Ga8Se7S (Cm), +0.75% shear strain between [100] and [010] by PBE+D3(BJ) => energy relative to the unstrained structure 0.142 meV atom⁻¹, shear component of the stress tensor 0.263 GPa
GaBNAs (#187), at 1 GPa by PBEsol+D3(BJ) (remark: doubtful: it relaxed to a cell whose proportions differ from the given one's by over 8%) => computed direct band gap 0.583 eV
Hf3SnO8 (Pmm2), +1% uniaxial strain along [100] by PBE => electron band mass 0.45 m_0
Y2CoGa8 (P4/mmm) by r2SCAN => average DOS within approximately ±0.4 eV of the Fermi level 0.324 states/eV per atom
anatase (TiO$_{2}$) by MACE-MPA-0+D3(BJ) (machine-learned potential) => total energy with respect to the rutile-type structure -3.61 meV atom⁻¹
HfSeTe (#156), -3% uniaxial strain along [1-100] by PBE => average DOS within approximately ±0.2 eV of the Fermi level 0.233 states/eV per atom, avg. Fermi velocity v$_{F}$ 4.678 10⁵ m/s
La$_{2}$FeSiO$_{6}$ (#2) by PBE (remark: not the ground state) => maximum atom-resolved spin moment 3.265 Bohr magnetons
NbWS4 (Cm), -1.2% biaxial strain in the (100) plane by GFN1-xTB (tight binding) => average DOS within approximately ±0.2 eV of the Fermi level 0.678 states/eV per atom, mean in-plane normal stress in the tension-positive convention -2.378 GPa